DFT results

At the r2SCAN meta-GGA level, an In atom (neighbours O at 2.08, 2.08, 2.11 and 2.14 Å; H at 1.97 Å; nearest metal In at 3.00 Å; 1.97 Å from the defect) at interstitial H (charge 0; as H on metal; nearest metals Zn at 1.9 Å, In at 2.0 Å, Ga at 2.6 Å, In at 2.9 Å and Zn at 3.0 Å) in amorphous mixed oxide of indium, gallium and zinc in the atomic proportions 3:1:2 (remark: a learned potential made the glass; the structure isn't a minimum in HSE06; this method's Ga and In couplings were 30 to 70% too small in two measured radicals; the isotropic part lacks core polarization; this form is never the stable one in HSE06) shows an isotropic hyperfine parameter a for In-115 of -237 MHz, a ¹¹⁵In HFCC (smallest-magnitude principal component) of -197 MHz, a middle eigenvalue of the In-115 hyperfine matrix (ordered by magnitude) of -249 MHz and a ¹¹⁵In hyperfine coupling tensor principal component (largest in magnitude) of -265 MHz. At the r2SCAN meta-GGA level, interstitial O at the coincidence interface of tetragonal MoSi2(110) with N-terminated wurtzite AlN(000-1) (one solute atom per 0.71 nm², matched at 4:9 surface cells, rotated by 0.1°, AlN strained by -2.8% and -3.1%) (remark: not checked against measurements; an idealized interface, with no sites tried inside the AlN) shows an E_seg at the most stable site, relative to a bulk MoSi2 interstitial site (negative = bound) of -4.64 eV. According to HSE06 hybrid DFT, Gd incorporated on the In sublattice in cubic InP (F-43m) (neutral charge state) has a gadolinium–phosphorus distance for the 4 closest phosphorus neighbors of 2.69 Å and a spring constant along the Gd–P axis for each of the 4 nearest P atoms of 6.5 eV/Å². According to r2SCAN meta-GGA, Al on Si's site next to S on O's site in α-quartz SiO2 (P3221) (charge -1) (remark: such values missed their lab check) has an initial-state O 1s core-level binding-energy shift relative to the perfect crystal (single atom 2.2 Å from the defect center, lower value of the 2 inequivalent sites at that distance) of -2.09 eV, an initial-state chemical shift of the oxygen 1s binding energy, referenced to the perfect lattice, for the atom with the higher value of 2 distinct kinds lying 2.2 Å from the centre of the defect of -2.01 eV, an initial-state shift in O 1s core-electron binding energy (ΔCEBE) from its perfect-crystal value, for a single atom 2.4 Å from the defect center of -1.94 eV, an initial-state shift in Si 2p core-electron binding energy (ΔCEBE) from its perfect-crystal value, for a single atom 2.6 Å from the defect center of -1.13 eV, an initial-state shift in Si 2p core-electron binding energy (ΔCEBE) from its perfect-crystal value, for a single atom 3.1 Å from the defect center of -1.23 eV and an initial-state shift in O 1s core-electron binding energy (ΔCEBE) from its perfect-crystal value, for a single atom 3.2 Å from the defect center of -0.91 eV. According to ωB97X-D3(BJ), the gas-phase reaction CoCp(CO) + SiH3OH → CoH(OSiH3)Cp(CO) (second reactant: a molecular model of a lone silanol, in its smallest model; surface modeled: silica) has a Hirshfeld partial charge on Co in the reaction product of 0.13 e. According to HSE06//r2SCAN+rVV10, the reaction H(surface) + HBr(g) → Br(surface) + H2(g) on Si(100)-(2×1), with one H on each dimer atom, after replacing 5.1 H per nm² by Br (1.18 nm² cell) (remark: r2SCAN+rVV10 missed its lab check on metals) has a ΔE_r averaged over coverage from 0 to this value of -0.66 eV and a coverage-averaged reaction energy, 3.4 nm⁻² → this coverage of -0.56 eV. According to PBE0-D3(BJ), gaseous Zr(iBu)Cl3 has a Zr-C bond distance, center to ligand of 2.160 Å, a shortest center-to-ligand Zr-Cl distance of 2.333 Å, a longest Zr-Cl bond length, centre to ligand of 2.346 Å, an IAO atomic charge at the Zr centre of 1.28 e and a Q_Bader of the central Zr of 2.29 e. At the r2SCAN + one-dimensional multiphonon theory with HSE06 coupling level, N incorporated on the Si sublattice in zinc-blende Si0.5Ge0.5 (alloy with ordered site occupancy, spin-only moment 0 μ_B at charge state +1, 1 μ_B at charge state 0) (remark: other routes probably dominate; such values missed their lab check badly, and real capture can be far faster) shows a direct NMP hole capture cross section, 300 K, charge state 0 of 5.9e-23 cm². At the CCSD(T)//ωB97X-D3(BJ) level, the gas-phase dissociation CMe → C + CH3 (remark: not checked against measurements) shows a bond strength (BDE, 0 K) of 3.62 eV. According to rev-vdW-DF2//r2SCAN+rVV10, the reaction Hf(NMe2)4 → C8H23HfN4* + H* (by C-H scission; Hf(NMe2)4 = tetrakis(dimethylamido)hafnium) at a full inhibitor layer of aniline (bound by aniline → C6H6N* + ½ H2; 2.0 per nm²), less one molecule per cell, on bare Co(0001) slab (1.47 nm² supercell) (remark: not checked against measurements) has an apparent activation energy relative to the separated reactants of -0.45 eV and a transition-state energy relative to the adsorbed state of 0.60 eV. According to r2SCAN ΔSCF on r2SCAN+rVV10 geometries, a surface Al atom (bonded to 3 N, and to Cl of the adsorbate; 2.0 Å below the adsorbate-free surface's top heavy atom) beside reacted SiCl4 (split into Cl3H2NSi (with NH2 from the slab, with no bond to the surface) and Cl (on Al)) on AlN(0001), with NH2 on three in four of the top Al atoms and NH3 on the rest (coverage 1.00 per nm²) (remark: its lab check passed, but had no case like this; the slab has an unscreened polarization field; the slab's own field lowers the top's lines by roughly 0.55 eV against the substrate's; its calibration, in a metal, may not carry over; other products may be lower) has a BE(Al 2p3/2) relative to E_vac of the surface prior to adsorption (single-line experimental calibration) of 77.55 eV. At the optB88-vdW//rev-vdW-DF2 level, the (201) surface of PdAl (P213) (outer planes as cut: Pd/Al/Al/Al at depths of 0.0/0.2/0.5/0.9 Å) (remark: not checked against measurements) shows a workfunction of 4.30 eV. At the r2SCAN meta-GGA level, one N atom replacing one O atom in amorphous In-Ga-Zn oxide (In:Ga:Zn atomic ratio 2:3:1) (on a host O site, original nearest neighbours Ga (1.94 Å), Ga (2.06 Å), In (2.23 Å) and In (2.37 Å)) (remark: a learned potential made the glass; not checked against measurements, and a related check on crystals missed; one site in one model) shows a (+1/-1) thermodynamic transition level above the valence band edge of 0.79 eV. At the ωB97M-V/SMD//B3LYP-D4 level, the Si-N cleavage reaction in silicon nitride wet etching by aqueous HF2⁻ (model cluster Si(NH2)3-NHSi(OH)3) (3 extra explicit H2O, [etchant] = 1 M, associative pathway) (remark: this method missed its lab check; probably overstates the barrier, as another protonated group would leave first; ωB97M-V's Si-N barriers are far below those from measured etch rates) shows a Gibbs free energy barrier at 25 °C (largest rise from the reactants or any preceding minimum) of 48.1 kJ/mol, a log10 of the pseudo-first-order Eyring rate constant per bond in s⁻¹ at 25 °C and 1 mol/L etchant of 4.4 and a base-10 logarithm of the second-order rate constant per bond in L/(mol·s) from the Eyring equation at 25 °C and infinite dilution of 9.0. According to DD-PBE0 on HSE06 geometries, Al on Sn's site in rutile SnO2 (P42/mnm) (charge +1, spin 1, about C1 symmetry, nucleus: Sn with 6 O at 2.03 to 2.23 Å, 2.23 Å from the atom with the most spin) has a spin density integrated over the atom's Voronoi cell of -0.006 electrons. At the r2SCAN+rVV10 level, Co incorporated on the In sublattice in ordered In0.75Al0.25As (P-43m) (chemically ordered alloy) shows a cobalt Bader net charge at a total defect charge of -1 of 0.57 e. At the rev-vdW-DF2 level, CHC* dissociation to C2* + H* at the (111) surface of nickel shows a C-H separation at the saddle point for the dissociating bond of 1.46 Å, a ν‡ (magnitude of the imaginary frequency, fixed slab) of 881 1/cm, a total net Bader charge of the adsorbed species in the TS geometry of -0.84 e and a ZPE(TS) − ZPE(reactant state) of -0.17 eV. At the ωB97M-V/SMD//B3LYP-D4 with 12 explicit outer waters level, [CdF3(H2O)3]⁻ in aqueous solution (octahedral, S = 0) shows a total IAO charge on the outer water molecules of -0.26 e. According to r2SCAN-D4//ωB97X-D3(BJ), the gas-phase dissociative electron attachment e⁻ + SnMe2(NMe2) → SnMe(NMe2) + CH3⁻ (remark: not checked against measurements) has a thermochemical threshold at 0 K of 1.30 eV. According to HSE06 hybrid DFT, a pair made of a N-site vacancy and Sn incorporated on the Ga sublattice in alpha-GaN (spin state with total moment 1 μB for defect charge +1 and 0 μB for defect charge 0) (remark: such energies were too low in their lab check) has a vertical photoionisation energy for electron release from charge state 0 of 1.40 eV and a vertical photoluminescence energy for hole capture at charge 0 of 1.82 eV. At the r2SCAN meta-GGA level, Te in fcc Ag: grain-boundary diffusion, Σ9 (221)[1-10] symmetric tilt (remark: this method missed its lab check) shows an energy of substitutional Te relative to the lowest-energy Te configuration there of 0.00 eV, an excess energy of the Te_Ag–V_Ag defect complex over the most favorable Te state there of 0.12 eV and an energy of interstitial or interstitialcy Te above the most favourable Te configuration there of 0.71 eV. At the ωB97M-V//r2SCAN+rVV10 level, the reaction La* + 3 F* + 2 PMe3(g) → La vacancy + LaF3(PMe3)2(g) at a top La atom (originally bonded to 9 F) on LaF3(0001) surface (1.33 nm² surface cell) (remark: not checked against measurements) shows a total reaction energy per atom removed of 4.93 eV. According to B2GP-PLYP-D3(BJ)//ωB97X-D3(BJ), dissociative electron ionisation of an isolated SnF3I molecule into SnF3⁺, atomic iodine and 2 outgoing electrons (remark: not checked against measurements) has a thermochemical threshold at 0 K of 12.68 eV. At the RPBE//rev-vdW-DF2 level, SiBrCl adsorbed on the (131) surface of C54-phase TiSi2 with mixed Si/Ti termination (lattice parameters a < b < c) (remark: the same calculation in rev-vdW-DF2 missed its lab check; some starts fell apart, so it may be short-lived) shows a formation energy relative to HCl(g), SiH4(g), HBr(g) and H2(g) of -2.73 eV. According to DFT (PBEsol), Ru self-diffusion along the coincidence interface of Ru(0001) with β-Si3N4(0001) (25:3 surface unit cells, twist angle 30°, in-plane strain in Si3N4 of 2.6% and 2.6%) (remark: the same calculation in r2SCAN missed its lab check; an idealized interface) has an energy of formation of a Ru vacancy of 1.15 eV and an E^f_SIA (Ru) of 1.83 eV. According to r2SCAN+rVV10, the etch step (*N)2(*NH)SiH + H2O(g) → (*N)2(*NH)Si(OH) + H2(g) (H2O replacing H) on (0001) surface of β-Si3N4 terminated by NH2 (6.0 nm⁻²) and NH (6.0 nm⁻²) (1.50 nm² surface cell) has a computed electronic gap of the starting thin slab model, counting surface states of 3.80 eV, a computed HOMO–LUMO gap of the thin slab at the transition state, including surface states of 3.78 eV and a computed HOMO–LUMO gap of the thin slab after the step (including surface states, any gaseous product removed) of 3.91 eV. At the detailed balance with unit sticking on r2SCAN+rVV10//rev-vdW-DF2 level, SiH2I2 adsorbed on Si-terminated PtSi(011) (axes b < a < c) (remark: the same calculation in rev-vdW-DF2 missed its lab check on binding energies) shows a log10(k_d/s⁻¹) for desorption at 200 °C of 10.5, a log10(k_d/s⁻¹) for desorption at 300 °C of 11.5 and a log10(k_d/s⁻¹) for desorption at 400 °C of 12.2. According to r2SCAN meta-GGA, complex of one oxygen vacancy and 2 hydrogen atoms near the m-HfO2(001)/a-SiO2 interface (0.5 Å from interface 2 in m-HfO2) (remark: one site in one model; includes a wider rearrangement of the stack; not checked against measurements) has a binding energy (positive if bound) relative to 2 separate atoms of interstitial H 3.2 Å into the amorphous SiO2 (Fermi level at mid-gap of monoclinic HfO2) of 0.40 eV and a binding energy (positive if bound) relative to 2 separate atoms of interstitial H 3.2 Å into the amorphous SiO2 (Fermi level at the CBM of monoclinic HfO2) of 2.28 eV. At the ωB97X-D3(BJ) level, the gas-phase addition VOCl3 + HCl → V(OH)Cl4 shows a H–Cl distance in the product (broken bond) of 3.64 Å, a product Mayer bond order for the broken hydrogen–chlorine bond of 0.00, a new V–Cl bond length in the product of 2.12 Å, a Mayer bond order between the newly bonded V and Cl atoms in the product of 1.21, a new H–O bond length in the product of 0.97 Å and a Mayer bond order between the newly bonded H and O atoms in the product of 0.91. At the rev-vdW-DF2 on r2SCAN+rVV10 geometries level, one He atom in amorphous Nb2O5 (at one cell's bottleneck, in a ring of 6 Nb and 6 O atoms, centred 1.99 Å from the nearest atom of the undisturbed glass, closest contact He to O 2.20 Å) (remark: not checked against measurements; a learned potential made the glass) shows a permeation energy barrier ΔE_perm (top of the easiest pathway through the glass, with the free gas as zero) of 0.62 eV and an activation energy for diffusion, from the most stable site to the top of the easiest path through the glass of 0.61 eV. According to HSE06 ΔSCF on r2SCAN+rVV10 geometries, a surface Al atom (bonded to 3 O, and to S of the adsorbate; 1.7 Å below the adsorbate-free surface's top heavy atom) beside reacted atomic S (turned into HOS (with OH from the slab, on Al)) on amorphous Al2O3 with 7.2 OH per nm² (coverage 0.90 per nm²) (remark: its lab check passed, but had no case like this; one small patch, and a learned potential made the glass; the surface is metastable, as it has a lower form; its calibration, in a metal, may not carry over; other products may be lower) has a BE(Al 2p3/2) relative to E_vac of the surface prior to adsorption (single-line experimental calibration) of 79.64 eV. At the r2SCAN+rVV10//rev-vdW-DF2 level, CH3CHC(C)O* dissociation to CH2CHC(C)O* + H* at the (321) surface of molybdenum (remark: the same calculation in rev-vdW-DF2 missed its lab check) shows a forward activation barrier from the adsorbed reactant of 0.39 eV.